Calculated properties

3R-MoS2 (R3m), Ir atom occupying a Mo lattice site (Ir(Mo)) | HSE | shortest Ir–S bond length, q = -2: 2.28 angstrom | Ir displacement from the ideal lattice site, charge state -2: 0.68 angstrom